DFT results

Na2O (P4/nmm), start: HSE06 | derived from G0W0@HSE06 | G0W0 correction to the HSE06 band gap: 1.59 eV
K3SeS2 (Immm), start: HSE06 | derived from G0W0@HSE06 | G0W0 correction to the HSE06 band gap: 1.77 eV
Ca3PCl3 (Pm-3m) | derived from G0W0@HSE06 | G0W0 correction to the HSE06 band gap: 1.30 eV
K2PdBrF3 (Amm2) | derived from G0W0@HSE06 | G0W0 correction to the HSE06 band gap: 2.26 eV
Sr2OsH6 (Fm-3m) | derived from G0W0@HSE06 | G0W0 correction to the HSE06 band gap: 0.83 eV
KBa2ScS4 (Cmmm), start: HSE06 | derived from G0W0@HSE06 | G0W0 correction to the HSE06 band gap: 0.88 eV
RbBiClF6 (P-1) | derived from G0W0@HSE06 | G0W0 correction to the HSE06 band gap: 2.88 eV
Ta4O7Cl5 (Cmmm), start: HSE06 | derived from G0W0@HSE06 | G0W0 correction to the HSE06 band gap: 1.22 eV
InCl (Pnma), start: HSE06 | derived from G0W0@HSE06 | G0W0 correction to the HSE06 band gap: 0.75 eV
Rb2OsO2Br4 (I4/mmm) | derived from G0W0@HSE06 | G0W0 correction to the HSE06 band gap: 1.39 eV
Rb7Br9 (P2/m), start: HSE06 | derived from G0W0@HSE06 | G0W0 correction to the HSE06 band gap: 1.73 eV
Ta3Cl7 (Cmce), start: HSE06 | derived from G0W0@HSE06 | G0W0 correction to the HSE06 band gap: 0.70 eV